DFT results

With r2SCAN meta-GGA, we obtain for a 2D sheet of Ga$_6$Te$_2$SSe$_3$ (remark: doubtful) a CBM depth below vacuum of 3.7 eV.
Calculations on a neutral Zr interstitial in HfZrO4 (space group P-4m2) (under -1% of biaxial strain in the (001) plane, 24-atom cell, from the pure elements) with DFT-LDA (remark: doubtful: it includes the strain energy of another functional's geometry) yield an E$_{form}$ of 2.8 eV.
Calculations on the GdN (001) surface (space group Fm$\bar{3}$m) (19.9-Å-thick slab) with GGA-PBE yield a surface energy γ of 0.9 J/m^2.
With GGA-PBEsol, we obtain for Hf substituting for Ta in TaNbO$_5$ (space group Pmc2$_1$) (1/4 substitution) (remark: doubtful) a cell spin magnetic moment of 1.006 μB.
Calculations on Pb substituting for Ga (site 1 of 3) in InGa3N4 (space group P3m1) (1 in 12) with PBEsol+D3 (remark: doubtful: it includes the strain energy of another functional's geometry) yield a substitution energy of 3.3 eV.
Calculations on the β-GaAlO$_3$ (100) surface (5.9-Å-thick slab) with GGA-PBE yield an E$_{vac}$ − E$_{VBM}$ of 6.8 eV.
With r²SCAN+rVV10, we obtain for P substituting for O (3-fold site) in SrAg$_4$PbO$_4$ (space group C2) (1/12 substitution) (remark: doubtful: it includes the strain energy of another functional's geometry) a substitution energy of 2.9 eV.
With GGA-PBEsol, we obtain for the (110) surface of L10 NiFe (space group P4/mmm) (8.7 Å film) a work function of 4.7 eV.
Calculations on a 2D sheet of SnSSe (space group Cm) (2 layers thick) with r²SCAN+rVV10 (remark: doubtful) yield an electron effective mass of 0.34 m_e.
With PET-OMat-S (machine-learned potential), we obtain for Co$_2$Cu$_2$In$_3$Al$_3$ (space group Pm) an E$_{form}$ of -0.1 eV per atom.
With GGA-PBE, we obtain for a neutral missing Ga atom in GaSb (supercell of 32 atoms, under gallium-rich conditions) an E$_{form}$ of 2.2 eV.
With DFT-LDA, we obtain for neutral Te on the Se site (Te_Se) (site 4 of 4) in Pt3TeSSe4 (space group Cm, #8) (27-atom simulation cell) an average DOS within approximately ±0.4 eV of the Fermi level of 0.255 states/eV per atom.